First-principles data

We ran r2SCAN on HfPd₂Zn (P4/mmm) and found that its electrons per atom (filled shells, Hf 5d) is 2.9, its band centre from the Fermi level (filled shells, Hf 5d) is -3.22 eV, its electrons per atom (filled shells, Pd 4d) is 9.3, its band centre from the Fermi level (filled shells, Pd 4d) is -3.88 eV, its electrons per atom (filled shells, Zn 3d) is 10 and its band centre from the Fermi level (filled shells, Zn 3d) is -7.63 eV.

We ran r2SCAN on Rb₂KDyF₆ (P2₁/c) and found that its volume is 20 Å³ per atom.

When NaSmMgCl₆ (P-31c) is calculated with r²SCAN+rVV10, the electron mass (in the ab plane) is 1.6 m_e and the electron mass (along c) is 13 m_e.

We ran r2SCAN on Sc₂WC₂ (C2/c) and found that its elastic constant (C46) is 16.1 GPa.

When CaRu₂P₂ (I4/mmm) is calculated with r2SCAN, the interband ε2 (0.5 eV) is 11, the interband ε2 (0.75 eV) is 14, the interband ε2 (1 eV) is 15, the interband ε2 (1.25 eV) is 15, the interband ε2 (1.5 eV) is 14 and the interband ε2 (2 eV) is 16.

We ran r²SCAN+rVV10 on BeIn2Cl4 (I-42m) and found that its formation energy is -1.3 eV per atom.

When FeCoSi₂ (P2₁) is calculated with r2SCAN, the mean Bader basin volume (Fe) is 10.8 Å³, the mean Bader basin volume (Co) is 11.0 Å³ and the mean Bader basin volume (Si) is 10.5 Å³.

When LaMgIn₃ (I-4m2) is calculated with r2SCAN, the nearest neighbours (In–In) is 2.75 Å, the nearest neighbours (Mg–In) is 2.90 Å and the nearest neighbours (La–In) is 3.54 Å.

We ran r2SCAN on La₂Ga₃Sn₃ (Pmmm) and found that its calculated band gap with spin-orbit coupling is 0.00 eV.

We ran r2SCAN on CuPdAsO₆ (P-31c) and found that its magnetisation is 0.26 T and its spin polarisation at Fermi level is -99 %.

We ran r²SCAN+U on Cs₃Li₂UBr₉ (P-3m1) and found that its electron mass (in the ab plane) is 6.4 m_e and its electron mass (along c) is 21 m_e.

When Np(PO₄)Cl (C2/m) is calculated with HSE06, the calculated least direct gap is 3.43 eV.

When Na₂Hf(OH)₆ (R-3) is calculated with r²SCAN+rVV10, the mean Bader basin volume (Na) is 8.1 Å³, the mean Bader basin volume (Hf) is 10.0 Å³, the mean Bader basin volume (O) is 16.9 Å³ and the mean Bader basin volume (H) is 2.3 Å³.

We ran r2SCAN on La₂Ni₄AuAs₃ (P-4m2) and found that its electrons per atom (filled shells, Au 5d) is 9.6, its band centre from the Fermi level (filled shells, Au 5d) is -5.17 eV, its electrons per atom (filled shells, As 4s) is 1.6, its band centre from the Fermi level (filled shells, As 4s) is -11.72 eV, its electrons per atom (filled shells, As 4p) is 3.8 and its band centre from the Fermi level (filled shells, As 4p) is -3.95 eV.

When TiV3Sb2(PO4)6 (P1) is calculated with r²SCAN+U, the electron density of states mass is 9.1 m_e, the effective density of conduction states at 300 K is 6.9e+20 per cm³, the distance to the next conduction band of its spin is 0.01 eV, the distance to the conduction bottom of the other spin is 0.87 eV, the hole density of states mass is 10 m_e and the effective density of valence states at 300 K is 8.3e+20 per cm³.

When CaMgVF₆ (P-31c) is calculated with r²SCAN+U, the electron effective mass is 0.57 electron masses.

We ran r2SCAN on CrPaO5 (C2) and found that its electrons per atom (filled shells, O 2p) is 4.6 and its band centre from the valence band top (filled shells, O 2p) is -2.85 eV.

When NaIn(CO₃)₂ (R-3) is calculated with r²SCAN shifted to the HSE06 gap, the onset of direct absorption at 1 per μm is 6.38 eV, the calculated onset above band gap is 0.92 eV, the onset of direct absorption at 10 per μm is 6.66 eV, the direct absorption at 589 nm is 0.00 per μm and the efficiency of an ideal solar cell 0.5 μm thick by direct absorption is 0.0 %.

When InNb₄Te₈ (Imm2) is calculated with r²SCAN+rVV10, the electrons per atom (filled shells, In 5s) is 1.1, the band centre from the valence band top (filled shells, In 5s) is -6.28 eV, the electrons per atom (filled shells, In 5p) is 1.8, the electrons per atom (filled shells, Nb 4d) is 4.2, the band centre from the valence band top (filled shells, Nb 4d) is -2.05 eV and the electrons per atom (filled shells, Te 5s) is 1.7.

We ran r²SCAN+rVV10 shifted to the HSE06 gap on CsNd₂CuS₄ (Cmcm) and found that its refractive index at long wavelengths is 2.40, its electronic permittivity is 5.75, its refractive index at 589 nm is 2.56, its birefringence at long wavelengths is 0.136, its birefringence at 589 nm is 0.215 and its onset of direct absorption at 1 per μm is 3.08 eV.

We ran r2SCAN on Ba₅AgIn₄ (P4/mmm) (remark: metallic, and in good metals electrons carry most of the heat) and found that its bulk over shear modulus is 1.76, its longitudinal sound speed is 2.82 km/s, its transverse sound speed is 1.60 km/s, its mean sound speed is 1.78 km/s, its Debye temperature is 158 K and its minimum lattice thermal conductivity is 0.30 W/(m K).

When Pd₂Cu₃Ag₂ (C2/m) is calculated with r2SCAN, the electrons per atom (filled shells, Pd 4d) is 9.5, the band centre from the Fermi level (filled shells, Pd 4d) is -2.60 eV, the electrons per atom (filled shells, Cu 3d) is 9.8, the band centre from the Fermi level (filled shells, Cu 3d) is -2.45 eV, the electrons per atom (filled shells, Ag 4d) is 9.8 and the band centre from the Fermi level (filled shells, Ag 4d) is -4.81 eV.

When VRhPdAu (P4mm) is calculated with r2SCAN, the field gradient Vzz (Pd) is 2.74 ×10²¹ V/m², the field gradient's asymmetry (Pd) is 0.00, the quadrupole coupling size (Pd) is 43.6 MHz and the highest NQR line (Pd) is 13.1 MHz.

When Zn4AsPI2 (I-4) is calculated with r²SCAN + spin-orbit coupling, the valence split off energy is 0.47 eV, the valence spin splitting is 0.00 meV and the conduction spin splitting is 0.00 meV.